[DFT (r2SCAN)] low-density amorphous InGaZnO4 (5.24 g/cm³), Zn atom (bonded to 4 O; 3.83 Å from the defect) at an O vacancy holding one H (charge -1; as H on metal; the missing O was bonded to 1 Ga and 2 Zn; nearest metals Zn at 1.6 Å, Ga at 1.7 Å, Zn at 2.1 Å, Zn at 2.8 Å and Zn at 3.7 Å) (remark: not checked against measurements; a learned potential made the glass; it may ionize in a larger cell; metals trap two of the electrons, and in HSE06 such forms are almost never as stable as charge +1; without the cell's charged background, about 0.2 eV higher per unit of positive charge; with the core hole its sign may differ): initial-state zinc 1s core-electron binding energy minus its mean value in the film without defects = -0.40 eV, initial-state Zn 1s core-level shift (CLS) from the same atom's binding energy in the pristine structure = -0.40 eV